DFT results

crystal  symmetry  case  method  result
orthorhombic MgGeN2(100)  -  8.2 Å thick  PBEsol  mean distance to the closest neighbouring atom 1.851 angstrom; film thickness (nucleus to nucleus) 6.609 angstrom; smallest interatomic separation 1.758 angstrom
CoNiSi4(101)  P4/mmm, tetragonal  12.3 Å thick  PBEsol  mean distance to the closest neighbouring atom 2.285 angstrom; film thickness (nucleus to nucleus) 10.60 angstrom; smallest interatomic separation 2.254 angstrom
BN  F-43m  (110) surface, 12.8 Å film  PBE  mean distance to the closest neighbouring atom 1.537 angstrom; film thickness (nucleus to nucleus) 11.52 angstrom; smallest interatomic separation 1.459 angstrom
FeCoB2(100)  Pmn21, orthorhombic  6.0 Å thick  PBEsol  mean distance to the closest neighbouring atom 1.915 angstrom; film thickness (nucleus to nucleus) 4.406 angstrom; smallest interatomic separation 1.774 angstrom
Ta2CSe(11-20)  P-6m2, hexagonal  4.8 Å thick  PBE  mean distance to the closest neighbouring atom 2.253 angstrom; film thickness (nucleus to nucleus) 4.050 angstrom; smallest interatomic separation 2.055 angstrom
SnSO4  Pnma, orthorhombic  isolated sheet, 2-layer slab  rev-vdW-DF2  mean distance to the closest neighbouring atom 1.610 angstrom; vertical distance between the top and bottom atoms 9.585 angstrom; mean interlayer d-spacing 4.306 angstrom
Cu3In2AlO6  C2/m  (100) surface, 21.1 Å film  PBEsol  mean distance to the closest neighbouring atom 1.879 angstrom; film thickness (nucleus to nucleus) 20.53 angstrom; smallest interatomic separation 1.784 angstrom
Bi2InSbTe6  Cm  sheet, 2 layers  PBE+D3(BJ)  mean distance to the closest neighbouring atom 3.011 angstrom; vertical distance between the top and bottom atoms 17.50 angstrom; mean interlayer d-spacing 10.03 angstrom